Calculated properties

At the DFT-r2SCAN level, in-plane O diffusion in the Σ5 (310)/[001] symmetric tilt GB of BCC Nb (remark: this method missed its lab check) shows a segregation energy from its most stable site in bulk Nb (negative if bound) of -0.10 eV.